Calculated properties

| Formula | Symmetry | System | Theory | Remark | Result | experiment |
|---|---|---|---|---|---|---|
| VNa$_{3}$O$_{4}$ | I$\bar{4}$2m, #121 | (100) surface plane, 12.5 Å thick film | DFT (LDA) | - | ionization energy 5.50 eV | - |
| ordered Sn$_{0.5}$Ge$_{0.5}$Se$_{2}$ | P2/m, #10 | nanosheet, 2 layers thick | r²SCAN+D3(BJ) | - | cleavage energy 0.32 J/m2 | - |
| BaSrLiReO6 | F-43m | - | DFT (LDA) | doubtful | hole mass (harmonic mean over directions) 1.689 m_e | - |
| zinc blende BP | - | - | DFT (PBE) | - | lattice constant a 4.546 Å; density 2.953 g/cm³; mean distance to the nearest neighbour 1.969 Å; shortest distance between two atoms 1.969 Å | a = 4.538 Å (sphalerite, 298 K, low-temperature form), density 2.97 g/cm³ (cubic) |
| In₃AlGaN₂As₃ | Cm, monoclinic | (010) surface plane, thickness t = 7.8 Å | DFT (r2SCAN) | - | ionization energy 5.24 eV | - |
| BiPTa$_{2}$O$_{4}$S$_{4}$ | Cm, #8 | nanosheet, thickness 1 layer | DFT (PBE) | - | mean electron mass 0.66 m_e | - |
| ordered Mg$_{0.5}$Zn$_{0.5}$ | Pmma, #51 | - | PW91 | - | density of states within about 0.4 eV of the Fermi level 0.298 states/eV per atom | - |
| RuNiSi2 | Pmn21 | (010) surface, 5.5 Å film | DFT (PBE) | - | surface energy 2.64 J/m2 | - |
| HfPdSi | Pnma | (001) surface, 3.8 Å film | SevenNet-l3i5+D3(BJ) (machine-learned potential) | - | surface energy 2.50 J/m2 | - |
| ordered KCl$_{0.5}$Br$_{0.5}$ | R$\bar{3}$m, #166 | S at the Cl position, site fraction 1/7 | DFT (r2SCAN) | - | net spin moment of the cell 0.999 μB; largest spin moment on one atom 0.517 μB | - |
| MnVBi2 | P-3m1 | - | PET-OMat-S (machine-learned potential) | - | volume 23.2 Å³/atom | - |
| SrLiSbS$_{3}$ | P2$_{1}$/c, #14 | (010) surface plane, 12.4 Å thick film | r²SCAN+SOC | doubtful: it includes the strain energy of another functional's geometry | surface energy 0.70 J/m2 | - |
| rock salt InTe | - | neutral In vacancy, 32-atom simulation cell | DFT (PBEsol) | - | mean outward shift of the defect site's first shell of neighbours 0.015 Å; largest shift of a host atom 0.032 Å | - |
| Li2HfWO6 | R3 | - | DFT (PBE) | - | lattice constant a 5.211 Å; lattice constant c 13.96 Å | - |
| ordered TiSi$_{0.5}$Ge$_{0.5}$ | C2/m, #12 | - | DFT (r2SCAN) | - | energy of formation -0.49 eV/atom | - |
| CuAl | R$\bar{3}$m, #166 | (10$\bar{1}$0) surface plane, 4.0 Å thick film | DFT (PBEsol) | doubtful: it includes the strain energy of another functional's geometry | surface energy 1.52 J/m2 | - |
| B6N3As2P | P31m | (10-10) surface, 8.9 Å film | PET-MAD-S 1.6 (machine-learned potential) | - | surface energy -0.88 J/m2 | - |
| ordered CsBr$_{0.5}$Cl$_{0.5}$ | R$\bar{3}$m, #166 | (11$\bar{2}$0) surface plane, 10.0 Å thick film | DFT (PBE) | - | ionization energy 5.33 eV | - |
| Al$_{2}$In$_{3}$As$_{2}$Sb$_{3}$ | Imm2, #44 | - | rev-vdW-DF2 | - | computed band gap 0.00 eV | - |
| AlGaPSb | I2$_{1}$2$_{1}$2$_{1}$, #24 | Sn at the Ga position, site fraction 1/8 | PET-MAD-S 1.6 (machine-learned potential) | - | substitution energy 0.89 eV | - |
| AgCuAs₂S₂ | Pmn2₁ | - | PET-OMat-S (machine-learned potential) | - | volume 21.8 Å³/atom | - |
| ordered Ge$_{0.5}$Si$_{2.5}$N$_{4}$ | Pm, #6 | neutral N vacancy (site 3 of 8), 28-atom simulation cell | RPBE+D3 | - | computed gap between filled and empty levels 0.000 eV | - |
| ordered GeTe$_{0.5}$Se$_{0.5}$ | Pmc2$_{1}$, #26 | nanosheet, 4 layers thick | vdW-DF-cx | - | computed smallest direct gap 0.297 eV | - |
| Be₃ZnSTeSe₂ | Cm, monoclinic | (010) surface plane, thickness t = 15.2 Å | r²SCAN+D4 | - | electron affinity 3.79 eV | - |